When an isolated neutral Ca–Y atom pair (lowest electronic state found, spin-unrestricted) is calculated with scalar-relativistic r2SCAN (remark: spin-contaminated, so the true ground state's may differ), the net number of unpaired spins (2.6 Å apart) is 1 and the net number of unpaired spins (2.8 Å apart) is 1.
We ran scalar-relativistic r2SCAN on an isolated pair of neutral Y and Re atoms (lowest electronic state found, spin-unrestricted) and found that its net number of unpaired spins (1.4 Å apart) is 0.00, its net number of unpaired spins (1.5 Å apart) is 0.00, its net number of unpaired spins (1.6 Å apart) is 0.00 and its net number of unpaired spins (1.8 Å apart) is 2.
When an isolated neutral P–Cr atom pair (lowest electronic state found, spin-unrestricted) is calculated with scalar-relativistic ωB97M-V (remark: unlike r2SCAN's), the net number of unpaired spins (0.8 Å apart) is 1.
When an isolated neutral Lu–Ir atom pair (lowest electronic state found, spin-unrestricted) is calculated with scalar-relativistic r2SCAN, the net number of unpaired spins (2 Å apart) is 0.00.
When an isolated neutral F–Ar atom pair (lowest electronic state found, spin-unrestricted) is calculated with scalar-relativistic CCSD(T) (remark: unlike r2SCAN's), the net number of unpaired spins (0.1 Å apart) is 3 and the net number of unpaired spins (0.2 Å apart) is 1.
When an isolated neutral Y–Tl atom pair (lowest electronic state found, spin-unrestricted) is calculated with scalar-relativistic CCSD(T) (remark: unlike r2SCAN's), the net number of unpaired spins (0.7 Å apart) is 0.00, the net number of unpaired spins (1.2 Å apart) is 0.00, the net number of unpaired spins (1.3 Å apart) is 0.00 and the net number of unpaired spins (1.4 Å apart) is 0.00.
We ran scalar-relativistic LDA on an isolated pair of neutral P and Rh atoms (lowest electronic state found, spin-unrestricted) (remark: unlike r2SCAN's) and found that its net number of unpaired spins (0.7 Å apart) is 0.00, its net number of unpaired spins (1.3 Å apart) is 0.00 and its net number of unpaired spins (2 Å apart) is 0.00.
We ran scalar-relativistic r2SCAN on an isolated neutral F–Mn atom pair (lowest electronic state found, spin-unrestricted) (remark: spin-contaminated, so the true ground state's may differ) and found that its net number of unpaired spins (0.15 Å apart) is 2.